Calculated properties

HfTi2O6 (Cm), spin polarisation off; DFT (r2SCAN); mean atomic volume 11 Å3/atom